the reaction CH3CH2I* → C2H5* + I* on Ru(0001) precovered with 1.3 PhEt per nm², 1.59 nm² cell, PhEt: ethylbenzene | r2SCAN+rVV10//rev-vdW-DF2 (remark: not checked against measurements) | reaction energy relative to isolated adsorbed species, without coadsorbate interactions -1.69 eV
dissociation of adsorbed SiCl4 into adsorbed SiCl3 and Cl on Mo(111) | harmonic transition-state theory on r2SCAN+rVV10//rev-vdW-DF2 (remark: the same calculation in rev-vdW-DF2 missed its lab check on barriers; it probably has a faster way to split; no saddle, as the path falls straight to the products; a reactant or product has no intact minimum; further bonds break past the saddle) | log10 of the reverse rate constant in s⁻¹ at 300 °C, per site at unit coverages -16.8
quartz (silicon(IV) oxide) in P3_221, nearest-neighbor F_i–N_O pair, total magnetization (μB): 1 for q = -1, 0 for q = -2 | DD-r2SCAN (remark: it has rearranged away from the named sites; the pair isn't bound at some charges; one vibration describes it poorly; such values missed their lab check) | mean number of phonons emitted (Huang–Rhys factor) on relaxing in charge state -1 from the charge -2 geometry 52 | ħΩ (charge -1, -1/-2 configuration coordinate) 27 meV | mean number of phonons emitted (Huang–Rhys factor) on relaxing in charge state -2 from the charge -1 geometry 73 | ħΩ (charge -2, -1/-2 configuration coordinate) 32 meV | PL band width W(0 K) for electron capture by the -1 state 0.52 eV | PL band width W(0 K) for hole capture by the -2 state 0.48 eV
amorphous HfO2 with 6.7 OH per nm², Br atom (bonded to Hf of the surface; accepting an H bond from O) of reacted SiBr4 (split into Br3Si (on O) and Br (on Hf)), coverage 0.84 per nm² | r2SCAN on r2SCAN+rVV10 geometries (remark: one small patch, and a learned potential made the glass; other products may be lower) | ground-state q_Bader(Br) -0.69 e | net Bader charge of the core-ionized bromine atom, core-hole charge included 0.07 e | increase in the adsorbate's Bader electron population with the core hole (an overestimate of the charge transfer) 0.19
diamond cubic elemental silicon, K_Si, neutral, off-center K, 1 unpaired electron | PBEsol (partly with r2SCAN force constants) + T-matrix and Boltzmann transport (remark: the same calculation in r2SCAN missed its lab check; leaves out scattering by the defect's spin or reorientation; rough, as it's largely extrapolated to long waves; from a small supercell, whose images affect the defect strongly; rough, as an atom is too loosely held to be harmonic; rough, as it relaxed to another structure than r2SCAN's; that move may be an artifact of one k-point; sensitive to a small gap between the defect's levels) | phononic thermal conductivity at room temperature with 1 × 10²¹ defects per cubic centimetre 12.0 W/mK
molybdenum monophosphide in P-6m2, cleavage fracture on (0001) planes, WC-type structure, cut between atomic planes 1.59 Å apart, with P outermost on one side and Mo on the other, reconstructed in a cell of 6.47 × 6.47 Å at 60° | PBEsol on rescaled r2SCAN geometries (remark: not checked against measurements) | relaxed work of separation W_sep for the lowest-energy structure found with r2SCAN (both surfaces combined) 5.34 J/m²
In2O3 with an amorphous structure, In atom (bonded to 6 O at 2.10 to 2.24 Å), sample 7, generated by quenching, no defect introduced | LAK on r2SCAN geometries (remark: such values missed their lab check, which had only other elements; a learned potential made the glass) | indium-115 quadrupolar coupling C_Q -132 MHz
4H-carborundum, nearest-neighbor Be_Si–B_C pair, 4H polytype, charge -2, spin 1/2, on the hexagonal site of Si and the quasi-cubic site of C, about Cs symmetry, nucleus: Si with 3 C at 1.89 to 1.91 Å and 1 B at 1.91 Å, 1.91 Å from the atom with the most spin, mean of 2 alike | DD-PBE0 on HSE06 geometries | net spin within the atom's Voronoi cell 0.020 electrons